Calculated properties

We ran HSE06 on Mn_Si in Si (charge 0, spin 3/2, about C3v symmetry, nucleus: Si with 4 Si at 2.34 to 2.36 Å, 5.92 Å from the atom with the most spin, mean of 3 alike) (remark: may be spin-contaminated; the isotropic part lacks core polarization) and found that its ²⁹Si principal hyperfine coupling constant (smallest in magnitude) is -2.39 MHz, its ²⁹Si A-tensor principal component of second-largest magnitude is -2.50 MHz and its largest-magnitude principal value of the ²⁹Si hyperfine tensor is -3.55 MHz.
We ran HSE06 on the N_C–N_i complex in 4H-SiC (P6_3mc) (4H polytype, charge +1, spin 1/2, on the quasi-cubic site of C, about Cs symmetry, nucleus: Si with 2 N at 1.67 to 1.85 Å and 2 C at 1.86 Å, 2.45 Å from the atom with the most spin) (remark: the isotropic part lacks core polarization) and found that its ²⁹Si principal hyperfine coupling constant (smallest in magnitude) is -97.3 MHz, its ²⁹Si A-tensor principal component of second-largest magnitude is -98.5 MHz and its largest-magnitude principal value of the ²⁹Si hyperfine tensor is -109 MHz.
When the V_Si–O_i complex in β-Si3N4 (charge -3, spin 1/2, about Cs symmetry, nucleus: Si with 4 N at 1.72 to 1.75 Å, 2.47 Å from the atom with the most spin, mean of 2 alike) is calculated with HSE06 (remark: the isotropic part lacks core polarization), the ²⁹Si principal hyperfine coupling constant (smallest in magnitude) is -0.34 MHz, the ²⁹Si A-tensor principal component of second-largest magnitude is 1.28 MHz and the largest-magnitude principal value of the ²⁹Si hyperfine tensor is -7.88 MHz.